DFT results

an O vacancy with added 2 H near the interface of amorphous Al2O3 on amorphous InGaZnO4, 2.5 Å into the amorphous InGaZnO4 from interface 2 | HSE06 hybrid DFT (remark: one site in one model) | net spin moment of the cell at charge +2: 0.00 Bohr magnetons
gas-phase insertion reaction of SiH2 with CuCl giving Cu(SiH2Cl) | ωB97X-D3(BJ) | first reactant's reacting Cu–Cl bond length: 2.08 Å | Mayer bond order in reactant 1 of the Cu–Cl bond involved in the reaction: 0.94 | Cu partial charge in the first reactant (Hirshfeld scheme): 0.42 e
free-standing (011) slab of polar orthorhombic (Pca21) HfO2 with 8 cation layers, polar axis c, with 1 × (O replaced by N on the positive face and O replaced by F on the negative face) per 37 Å² cell | one-shot HSE06 on r2SCAN+rVV10 orbitals and geometries (remark: not checked against measurements; rough, as the bare film leaves this phase) | energy change from the bare film (per pair of charges put on the faces, taking up HF and NH3 and giving off H2O, negative if favorable): 1.769 eV
substitutional Ti at the Ni site 2.1 Å below the Al/Ni-terminated NiAl(110) surface | r2SCAN+rVV10 on rescaled rev-vdW-DF2 geometries (remark: the same calculation in rev-vdW-DF2 missed its lab check on pure metals) | reaction energy for substituting Ti for Ni, consuming solid Ti and forming ferromagnetic solid Ni: 1.49 eV | seg. energy (ref. like site at depth 4.2 Å, negative favors this site): -0.28 eV
ordered Hf0.5Zr0.5O2 (space group Pc), Al_Zr-V_O complex, polar orthorhombic phase, Hf and Zr in alternate (001) planes, charge +2, spin 1/2, on the O site with 2 Hf and 2 Zr at a mean 2.19 Å, about C1 symmetry, nucleus: Zr with 7 O at 2.04 to 2.29 Å, 3.69 Å from the atom with the most spin | DD-PBE0 on HSE06 geometries (remark: the isotropic part is numerically unsure by about 3 MHz; the isotropic part lacks core polarization) | isotropic hyperfine parameter a for zirconium-91: 3.29 MHz
In-Zn-O in the amorphous phase (In:Zn at. ratio 1:2), O atom (neighbours Zn at 1.90 Å (which has 4 O), In at 2.06 Å (5 O), In at 2.10 Å (5 O); H at 2.24 Å; 2.24 Å from the defect) at interstitial H (charge 0; as H on metal; nearest metals Zn at 2.2 Å, In at 2.5 Å, In at 2.6 Å, In at 2.9 Å and Zn at 3.0 Å) | HSE06 on r2SCAN geometries (remark: a learned potential made the glass; the structure isn't a minimum in HSE06; this form is never the stable one in HSE06) | ¹⁷O Fermi contact term: -57.2 MHz | smallest-magnitude principal component of the oxygen-17 hyperfine interaction: -43.0 MHz | principal ¹⁷O HFCC (middle in magnitude): -43.9 MHz | largest-magnitude principal value of the ¹⁷O hyperfine tensor: -84.9 MHz
one Re atom on free-standing monolayer h-BN with a single B vacancy whose 3 rim atoms are replaced by O, at its deepest site | r2SCAN+rVV10 | vertical distance from the sheet midplane: 0.88 Å | Bader partial charge of rhenium: 0.76 e | Hirshfeld spin moment of Re: 2.37 Bohr magnetons | net spin magnetization: 3 Bohr magnetons | shortest Re-O distance: 1.90 Å | shortest Re-B distance: 2.06 Å
Al(N(CH3)2)3Br → Al(N(CH3)2)3 + Br (all species adsorbed, Al3Ta(110), Al termination) | harmonic transition-state theory on rev-vdW-DF2 (remark: this method missed its lab check on barriers) | log10 of the forward rate coefficient in s⁻¹ at 200 °C: 6.7 | log10 of the forward rate coefficient in s⁻¹ at 300 °C: 7.9 | log10 of the forward rate coefficient in s⁻¹ at 400 °C: 8.8 | common logarithm of the rate constant of the back reaction in s⁻¹ per site, at 300 °C and unit coverages: 2.7